Simulation summary

| Formula | Space group | System | Method | Remark | Result |
|---|---|---|---|---|---|
| α-quartz O₂Si | P3₂21, #154 | F interstitial defect paired with a C atom occupying a Si lattice site | HSE06 | C_Si–F_i(+1) can rearrange into a lower defect; C_Si–F_i can rearrange into a lower defect | total magnetic moment in charge state +1 0 μ_B |
| MgP2O6 | C2/c | Sm on Mg's site, site 4e at 0 0.55 0.25, in the growth that favours it most | r2SCAN with HSE06 band edges | further charges may be stable | E_form (EF at midgap) 1.44 eV |